{"compound": "InAlMo2O8", "space_group": "P-3m1", "method": "vdW-DF2", "VRH shear modulus G [GPa]": 18.49, "E_VRH [GPa]": 49.03, "elastic stiffness c11 [GPa]": 104.2, "elastic stiffness c12 [GPa]": 78.39, "elastic stiffness c13 [GPa]": 24.88}
{"compound": "LiRbTeF6", "space_group": "P312", "method": "GGA-PBEsol", "VRH shear modulus G [GPa]": 6.93, "E_VRH [GPa]": 18.88, "elastic stiffness c11 [GPa]": 35.23, "elastic stiffness c12 [GPa]": 25.28, "elastic stiffness c13 [GPa]": 14.72}
{"compound": "Mo-Pt-Ir compound Mo4Pt3Ir", "space_group": "Cmm2", "method": "PET-OMat-S (machine-learned potential)", "VRH shear modulus G [GPa]": 144.2, "E_VRH [GPa]": 367.2, "ν_H": 0.273, "polycrystalline longitudinal sound velocity [km s⁻¹]": 5.403, "polycrystalline transverse sound velocity [km s⁻¹]": 3.020, "Debye temperature from elastic constants [K]": 403.7}
{"compound": "Sr-Eu-Mg-Ag compound Sr5EuMg2Ag4", "space_group": "I4/mmm", "method": "SevenNet-l3i5 (machine-learned potential)", "VRH shear modulus G [GPa]": 12.19, "E_VRH [GPa]": 31.28, "elastic stiffness c11 [GPa]": 40.71, "elastic stiffness c12 [GPa]": 14.31, "elastic stiffness c13 [GPa]": 17.41, "elastic stiffness c33 [GPa]": 36.84}
{"compound": "Nb-Ni compound Nb3Ni", "space_group": "Pm-3n", "method": "SevenNet-l3i5 (machine-learned potential)", "VRH shear modulus G [GPa]": 54.36, "E_VRH [GPa]": 148.5, "elastic stiffness c11 [GPa]": 295.5, "elastic stiffness c12 [GPa]": 129.5, "elastic stiffness c44 [GPa]": 40.69, "ν_H": 0.366}
{"compound": "YCuS2 (yttrium copper sulfide)", "space_group": "P2/m", "method": "PET-OMAD-S (machine-learned potential)", "VRH shear modulus G [GPa]": 37.18, "E_VRH [GPa]": 95.24, "ν_H": 0.281, "polycrystalline longitudinal sound velocity [km s⁻¹]": 5.166, "polycrystalline transverse sound velocity [km s⁻¹]": 2.852, "Debye temperature from elastic constants [K]": 350.5}
{"compound": "AlB3Sb3As", "space_group": "Pm", "method": "SevenNet-l3i5 (machine-learned potential)", "VRH shear modulus G [GPa]": 36.05, "E_VRH [GPa]": 92.10, "ν_H": 0.277, "Vickers hardness predicted by an empirical model [GPa]": 5.444, "polycrystalline longitudinal sound velocity [km s⁻¹]": 4.682, "polycrystalline transverse sound velocity [km s⁻¹]": 2.599}
{"compound": "ordered Rb2S0.5Se0.5", "space_group": "P4/mmm", "method": "GGA-PBEsol", "VRH shear modulus G [GPa]": 7.50, "E_VRH [GPa]": 19.54, "elastic stiffness c11 [GPa]": 26.00, "elastic stiffness c12 [GPa]": 12.98, "elastic stiffness c13 [GPa]": 10.27}